Q: What does HSE06 give for P on N's site in wurtzite AlN [P63mc] (in its lowest form at each charge) (remark: not checked against measurements)?
A: The ε(+2/+1) − E<sub>VBM</sub> at ΔV/V = -1.5% (hydrostatic) is 0.604 eV, the ε(+2/+1) − E<sub>VBM</sub> at ΔV/V = +1.5% (hydrostatic) is 0.586 eV, the (+2/+1) charge transition level above the VBM at -2% biaxial strain in the (001) plane is 0.784 eV, the (+2/+1) charge transition level above the VBM at +2% biaxial strain in the (001) plane is 0.431 eV, the (+2/+1) charge transition level above the VBM at -1% strain under uniaxial stress along [100], most favorable defect orientation is 0.646 eV and the (+2/+1) charge transition level above the VBM at +1% strain under uniaxial stress along [100], most favorable defect orientation is 0.592 eV.

Q: What does HSE06 give for Fe at the Si position in 4H-SiC (lowest-energy configuration for each charge state) (remark: the spin is unsure; not checked against measurements)?
A: The ε(+1/0) − E<sub>VBM</sub> at ΔV/V = -1.5% (hydrostatic) is 0.563 eV, the ε(+1/0) − E<sub>VBM</sub> at ΔV/V = +1.5% (hydrostatic) is 0.514 eV, the (+1/0) charge transition level above the VBM at -2% biaxial strain in the (001) plane is 0.598 eV, the (+1/0) charge transition level above the VBM at +2% biaxial strain in the (001) plane is 0.332 eV, the (+1/0) charge transition level above the VBM at -1% strain under uniaxial stress along [100], most favorable defect orientation is 0.446 eV and the (+1/0) charge transition level above the VBM at +1% strain under uniaxial stress along [100], most favorable defect orientation is 0.432 eV.

Task: estimate the HSE06 result for Os at the Hf position in monoclinic HfO<sub>2</sub> (lowest-energy configuration for each charge state) (remark: the supercell may bias an open shell's anisotropy; not checked against measurements).
Answer: ε(0/-1) − E<sub>VBM</sub> at ΔV/V = -1.5% (hydrostatic) 3.584 eV, ε(0/-1) − E<sub>VBM</sub> at ΔV/V = +1.5% (hydrostatic) 3.507 eV, (0/-1) charge transition level above the VBM at -2% biaxial strain in the (001) plane 3.725 eV, (0/-1) charge transition level above the VBM at +2% biaxial strain in the (001) plane 3.394 eV, ε(0/-1) − E<sub>VBM</sub> under [100] uniaxial stress at -1% strain 3.592 eV and ε(0/-1) − E<sub>VBM</sub> under [100] uniaxial stress at +1% strain 3.486 eV